{"formula": "GaFeNd₃S₇", "sg": "P6₃, No. 173", "xc": "DFT (r2SCAN)", "remark": "4f levels left out", "calculated band gap [eV]": 0.8}
{"formula": "AuPdBa₂P₂", "sg": "P-6m2, No. 187", "xc": "r2SCAN+rVV10", "colour CIELAB (L*)": 68, "colour CIELAB (a*)": -6, "colour CIELAB (b*)": 9, "colour CIELAB (C*)": 11}
{"formula": "Li₄HP₅O₁₅", "sg": "P-1, No. 2", "xc": "hybrid DFT (HSE06)", "calculated band gap [eV]": 8.0}
{"formula": "NbTl₂CsS₄", "sg": "I-42m, No. 121", "xc": "r2SCAN+rVV10", "mean Bader charge (Cs) [e]": 0.79, "mean Bader charge (Tl) [e]": 0.61, "mean Bader charge (Nb) [e]": 1.91, "mean Bader charge (S) [e]": -0.98}
{"formula": "NiCo₂Si₂", "sg": "Pmma, No. 51", "xc": "DFT (r2SCAN)", "reflectance (450 nm) [%]": 42, "reflectance (550 nm) [%]": 52, "reflectance (633 nm) [%]": 58, "reflectance (650 nm) [%]": 59}
{"formula": "CoBiO₃", "sg": "Pnma, No. 62", "xc": "r2SCAN+U", "hole mass (along b) [m_e]": 0.81, "hole mass (along c) [m_e]": 2.2, "hole mass (along a) [m_e]": 2.9}
{"formula": "Cm3AsSe2", "sg": "Immm", "xc": "r2SCAN+rVV10", "calculated band gap with spin-orbit coupling [eV]": 0.00}
{"formula": "Ba₃GeSe₄", "sg": "Pm, No. 6", "xc": "DFT (r2SCAN)", "r2SCAN gap without the coupling [eV]": 1.12}